First-principles data

Ba4Zn3Ga in Pmm2 was studied in r²SCAN, where its density equals 4.89 g/cm^3, its signed distance to the hull of all other phases (positive above) equals 3 meV per atom, its cohesive energy per atom equals 2.19 eV/atom and its DOS at the Fermi level equals 0.65 per eV per atom.